Within HSE06, CsLaCdTe3 [No. 63] is found to have a calculated minimum direct band gap of 2.45 eV, a calculated Eg (with SOC) of 2.15 eV and a calculated Eg^dir (with SOC) of 2.19 eV.
RhSnSbO6 [No. 102] was studied in r2SCAN, where its Pugh's ductility index (B/G) equals 2.25, its longitudinal speed of sound equals 7.08 km/s, its transverse wave speed cT equals 3.74 km/s, its mean sound velocity vm equals 4.18 km/s, its TD equals 552 K and its κ_min equals 1.6 W/m-K.
Within r2SCAN, MoPdPt6 [No. 123] is found to have a mean atomic volume of 15.2 Å³/atom.
Within r2SCAN, Ba2IrPtSn4 [No. 38] is found to have an ωp of 4.02 eV, a Fermi velocity vF (rms) of 6.46 ×10⁵ m/s, a figure of merit ρ0λ of 20.4 ×10⁻¹⁶ Ω m², a smallest intraband plasma frequency of 3.08 eV, a max. plasma freq. of 4.46 eV and a figure of merit ρλ along the optimal transport axis of 16.9 ×10⁻¹⁶ Ω m².
Within r2SCAN, Sr2Cu4AsP3 [P-4m2] is found to have a DOS at EF of 0.33 per eV per atom.
CaPd8Pt4 [No. 139] was studied in r2SCAN, where its ωp equals 3.75 eV, its Fermi velocity vF (rms) equals 2.80 ×10⁵ m/s, its figure of merit ρ0λ equals 11.3 ×10⁻¹⁶ Ω m², its smallest intraband plasma frequency equals 3.26 eV, its max. plasma freq. equals 4.57 eV and its figure of merit ρλ along the optimal transport axis equals 7.74 ×10⁻¹⁶ Ω m².
Within r2SCAN, Zr6CoGe2 [No. 189] is found to have an interband ε2 at 3 eV of 12 and an interband ε2 at 5 eV of 11.
Within r²SCAN+rVV10, Cd2TeS [R3m] is found to have a ΔEf of -0.60 eV per atom.
VIr2Zn [P4/mmm] was studied in r2SCAN, where its magnitude of the V spin magnetic moment with spin-orbit coupling equals 0.61 μB and its net spin moment with SOC equals 0.63 μB per formula unit.
Within r²SCAN + SOC, Sc5Fe2Au [No. 140] is found to have a magneto-crystalline anisotropy energy density K_MCA of -1.69 MJ/m³, a MCA energy of -0.84 meV per magnetic atom and a spin magnetization μ₀M of 0.12 T.
BaLaAgTe3 [No. 63] was studied in r²SCAN+rVV10, where its calculated electronic band gap equals 1.29 eV.
Ba4AlIr2O10 [No. 36] was studied in r2SCAN, where its ΔEf equals -2.31 eV per atom.